r²SCAN gives Hg3SSe2 in Cm a lattice parameter along the a axis of 7.459 angstrom, a lattice parameter b of 12.93 angstrom and a length of lattice vector c of 7.057 angstrom.